Within SCAN+rVV10, Pb_{Ag} in CsAgO in I4/mmm (sublattice concentration 1/12) is found to have a total spin moment per cell of 1 μ_B and a maximum local spin moment of 0.211 μ_B.

Sb_{As} (q = 0) (site 2 of 2) in Ga₆PAs₂Sb₃ in Cm (36-atom simulation cell, with respect to the elemental phases) was studied in optB88-vdW (remark: doubtful: it includes the strain energy of another functional's geometry), where its E_f equals 0.78 eV.

Within r2SCAN, CsKPb₂Bi₂ in Cm (remark: doubtful: a label or description may not fit the structure that was computed) is found to have a lattice parameter a of 12.23 Å.

Sc2Co3Pt in R-3m was studied in LDA, where its DOS near EF (about ±0.4 eV) equals 1.121 states/eV per atom, its degree of spin polarisation around EF equals -27.38 % and its maximum local spin moment equals 0.798 μ_B.